First-principles data

Compound	Space group	Theory	Result
intermetallic Ba3Zn2Ga3	No. 12	DFT-r2SCAN	ε_2^inter(3 eV) 8.0; ε_2^inter(5 eV) 4.4
SrTiIr	P4/nmm	DFT-r2SCAN	ε_2^inter(0.5 eV) 22; ε_2^inter(0.75 eV) 16; ε_2^inter(1 eV) 15; ε_2^inter(1.25 eV) 21; ε_2^inter(1.5 eV) 20; ε_2^inter(2 eV) 16
Fe3GaN	R-3m	DFT-r2SCAN	ε_2^inter(0.5 eV) 56; ε_2^inter(0.75 eV) 48; ε_2^inter(1 eV) 31; ε_2^inter(1.25 eV) 25; ε_2^inter(1.5 eV) 21; ε_2^inter(2 eV) 17
intermetallic Ca2Au7Al12	No. 147	DFT-r2SCAN	ε_2^inter(0.5 eV) 83; ε_2^inter(0.75 eV) 57; ε_2^inter(1 eV) 47; ε_2^inter(1.25 eV) 30; ε_2^inter(1.5 eV) 27; ε_2^inter(2 eV) 19